DFT results

With r²SCAN+rVV10, we obtain for a freestanding AlN thin film with (10-10) orientation and 8 cation layers derived from the wurtzite structure (P63mc) (bare) (remark: not checked against measurements) a surface stress f along the 3.10 Å cell axis (f > 0 for tension) of -2.73 N/m, a surface stress τ transverse to the 3.10 Å unit-cell edge (τ > 0 tensile) of -1.03 N/m and an absolute shear surface stress along the 3.10 Å lattice vector of 0.00 N/m.

With transition-state theory on CCSD(T)//PBE0-D3(BJ), we obtain for the gas-phase reaction Ti(NEtMe)(OMe)3 → TiH(OMe)3 + MeN=CHMe (remark: not checked against measurements) a log10 of the high-pressure-limit rate constant in s⁻¹ at 200 °C of -7.3, a log10 of the high-pressure-limit rate constant in s⁻¹ at 300 °C of -3.8 and a log10 of the high-pressure-limit rate constant in s⁻¹ at 400 °C of -1.3.

Calculations on a free-standing 0.45 nm diameter [100] nanowire of PtSi (space group Pnma) (6 atoms per repeat, as Pt3Si3) with PBEsol + non-self-consistent spin-orbit coupling on rescaled r²SCAN geometries (remark: partly reconstructed from the ideal cut) yield a smeared DOS at E$_{F}$ (Fermi level inside the gap) of 0.0014 states/(eV atom).

With ωB97M-V//r²SCAN+rVV10, we obtain for the reaction Si-H* + HfCl4 → Si-HfCl3* + HCl (ligand exchange on a hydrogen-ended surface) on H-passivated Si(100)-(2×1), each dimer atom bonded to one H (1.18 nm² cell) (remark: not checked against measurements) a forward reaction barrier from the adsorbed state of 1.86 eV, a transition-state energy relative to the separated reactants of 1.27 eV, an E$_{a}$,rev (from adsorbed products) of 0.28 eV and a ΔE‡_overall, largest rise from any state to a subsequent one, desorption step included of 1.96 eV.

With one-shot HSE06 on r²SCAN+rVV10 orbitals and geometries, we obtain for a free-standing (001) film of 6 cation layers cut from polar orthorhombic (Pca21) HfO2 (polar axis c, with 1 × (O replaced by 2 F) on each face per 26 Å² cell, faces named by its polarization as cut) (remark: not checked against measurements; the film left that phase as it relaxed, and what it became depends on the search; rough, as the bare film leaves this phase) a total-energy change per oxygen atom of the bare film replaced by 2 F, with uptake of HF and release of H$_{2}$O (exothermic if negative) of -2.339 eV.

Calculations on the gas-phase reaction Si2Cl6 → SiCl3 + SiCl3 with CCSD(T)//PBE0-D3(BJ) yield a reaction enthalpy for bond cleavage at 298 K of 323.8 kJ mol⁻¹.

With r2SCAN, we obtain for RhScSi (space group Pnma, orthorhombic) (axes b < a < c) a length of lattice vector a of 6.516 Å, a b lattice parameter of 4.061 Å and a c-axis length of 7.213 Å.

With LAK on r²SCAN geometries, we obtain for a Ga atom (bonded to 4 O; to 5 O without the defect; 2.11 Å from the defect) at an O vacancy holding one H (charge +1; as H on metal; the missing O was bonded to 3 Ga; nearest metals Ga at 1.7 Å, Ga at 1.9 Å, Ga at 2.1 Å, Ga at 3.3 Å and Ga at 3.4 Å) in non-crystalline Ga$_{2}$O$_{3}$ (remark: such values missed their lab check; a learned potential made the glass) a gallium-71 quadrupolar coupling C_Q of -27.6 MHz.

With r²SCAN+rVV10, we obtain for one Ir atom on free-standing pristine monolayer 1H-WSe2, at 4% biaxial tension (at its deepest site) a vertical distance from the sheet midplane of 0.00 Å, an Ir Bader charge of -0.21 e, a site-projected moment of Ir (Hirshfeld scheme) of 0.07 μ_B, a net magnetic moment (spin) of 1 μ_B, a distance of closest approach between Ir and Se atoms of 2.42 Å and a distance of closest approach between Ir and W atoms of 2.46 Å.

With r2SCAN, we obtain for a first-layer C_Si antisite with one dangling bond and three C nearest neighbors close to the SiO$_{2}$ interface on the polar surfaces of 4H-SiC (model 4) (0.9 Å into the 4H-SiC from interface 1, the Si face, (0001), of 4H-SiC against SiO2, total charge 0, reaction: C-H + H′2 → C-H′ + HH′) (remark: one path at one site in one model; the same calculation in HSE06 missed its lab check) a forward activation energy of 4.19 eV, a backward barrier of 4.19 eV and a reaction energy, ΔE of 0.00 eV.

Calculations on the reaction O-H* + CoCp2 → O-Co(C5H5)* + CpH (CoCp2 = bis(cyclopentadienyl)cobalt) at a full inhibitor layer of (dimethylamino)trimethylsilane (bound by SiMe3(NMe2) + H* → SiC3H9* + C2H7N; 2.8 per nm²) on amorphous SiO2 with 4.1 OH per nm² (1.45 nm² cell) with r²SCAN+rVV10 (remark: not checked against measurements; one patch of a glass that a learned potential made; the slab has a lower form) yield a ΔE$_{rxn}$ (separated reactants → separated products) of 1.01 eV.

Calculations on gaseous SnH(OH)3⁺ (doublet, cation of: hydridotrihydroxotin) with ωB97X-D3(BJ) yield a net atomic charge of tin in the Hirshfeld scheme of 0.94 e, a net Hirshfeld charge on the single-atom hydrogen ligand of the central tin of 0.04 e, a lowest Hirshfeld charge on a single hydroxo ligand of -0.10 e, a highest net Hirshfeld charge of any hydroxido ligand of 0.06 e, an integrated spin density on the Sn atom (Hirshfeld partitioning) of 0.00 and a spin population (Hirshfeld) of the terminal hydrogen attached to the central tin of 0.00.

Calculations on non-polar orthorhombic (Pbcn) HfO2 with Ca on 3.12% of the cation sites and compensating vacancies on 1.56% of the O sites (clamped to the polar phase's (111) plane at +3% biaxial strain, in its own lowest orientation, one quasi-random Hf31CaO63 cell) with HSE06 on r²SCAN+rVV10 geometries (remark: not checked against measurements) yield a calculated electronic band gap (counting any defect levels) of 5.45 eV.

Calculations on a Zn atom (neighbours O at 1.86 and 1.99 Å; H at 1.63 and 1.87 Å; nearest metal Zn at 2.84 Å; 1.63 Å from the defect) at an O vacancy holding two H (charge 0; as two H on metals; the missing O was bonded to 2 Ga and 1 Zn; nearest metals Zn at 1.7 Å, Ga at 2.0 Å, Ga at 2.7 Å, Zn at 2.8 Å and Zn at 3.5 Å) in low-density amorphous structure of InGaZnO$_{4}$ at 5.24 grams per cubic centimetre with LAK on r²SCAN geometries (remark: such values missed their lab check; a learned potential made the glass; includes a lasting rearrangement of the glass) yield a ⁶⁷Zn C_Q of 34.5 MHz and a quadrupolar asymmetry parameter η$_{Q}$ of 0.58.

With r2SCAN, we obtain for a Ga atom (bonded to 4 O; 3.17 Å from the defect) at an O vacancy (charge +2; the missing O was bonded to 1 Ga and 2 Zn; nearest metals Ga at 1.8 Å, Zn at 2.1 Å, Zn at 2.2 Å, Ga at 3.2 Å and Zn at 3.5 Å) in amorphous Ga-Zn-O with Ga:Zn = 1:1 (remark: such values missed their lab check; a learned potential made the glass) a gallium-71 quadrupolar coupling C_Q of 31.1 MHz and a quadrupolar asymmetry parameter η$_{Q}$ of 0.57.

Calculations on copper substituting for silicon in 4H-SiC (4H polytype, charge +1, spin 1, on the hexagonal site of Si, about C1 symmetry, nucleus: Si with 4 C at 1.87 to 1.89 Å, 1.87 Å from the atom with the most spin) with PBEsol on HSE06 geometries yield an integrated spin magnetization in the atom's Voronoi volume of 0.011 electrons.